DFT results

Formula	Symmetry	System	Method	Remark	Isotropic hyperfine coupling constant of ¹⁷⁷Hf [MHz]	¹⁷⁷Hf anisotropic hyperfine parameter b (A∥ = a + 2b) [MHz]
monoclinic HfO2	P21/c	W on Hf's site next to Y on Hf's site, charge -1, spin 1, about C1 symmetry, nucleus: Hf with 7 O at 2.00 to 2.29 Å, 3.4 Å from the atom with the most spin	r²SCAN on HSE06 geometries	hardly checked against measurements for such a metal; the isotropic part lacks core polarization	3.66	0.39